Calculated properties

compound & symmetry & system & functional & remark & surface energy σ [J/m^2] \\
\hline
LaInSe$_2$(100) slab & Fd-3m & - & r2SCAN+rVV10 & - & 0.44 \\
Ca$_2$LaN$_2$(0001) slab & P-3m1 & - & r2SCAN+rVV10 & - & 0.54 \\
Rh3InBi2 & P-6c2 & (10-10) surface & r2SCAN+rVV10 & - & 1.34 \\
PtSnS$_4$(10-16) slab & P-3m1 & - & r2SCAN+rVV10 & - & 0.57 \\
ordered Cd$_{0.5}$Zn$_{0.5}$SiAs$_2$(102) slab & I-4 & - & DFT (r2SCAN) & - & 0.71 \\
SnGe$_2$O$_6$(110) slab & C2/c & - & DFT (r2SCAN) & - & 0.93 \\
MgF2 & Pa-3 & (201) surface & DFT (r2SCAN) & - & 0.85 \\
cobalt triantimonide skutterudite(310) slab & - & spin-restricted & DFT (r2SCAN) & may be polar & 1.00 \\
Th3P4-type Th$_3$As$_4$(211) slab & - & - & DFT (r2SCAN) & - & 1.17 \\
Sb$_2$O(SO$_4$)$_2$(001) slab & P4$_1$2$_1$2 & - & DFT (r2SCAN) & - & 0.15 \\
half-Heusler ZrCoBi(100) slab & - & spin-restricted & DFT (r2SCAN) & - & 1.71 \\
Zr$_{11}$Sn$_2$Te$_3$(010) slab & F222 & - & r2SCAN+rVV10 & - & 1.53 \\
HOF(010) slab & P2$_1$2$_1$2$_1$ & - & r2SCAN+rVV10 & - & 0.16 \\
RbCuCdTe$_2$(010) slab & Pnma & - & r2SCAN+rVV10 & - & 0.38 \\
NiTi(BO$_3$)$_2$(10-14) slab & R-3 & - & r2SCAN+U & - & 0.97 \\
Zn2GaPN4 & I-4 & (103) surface & DFT (r2SCAN) & may be polar & 2.41 \\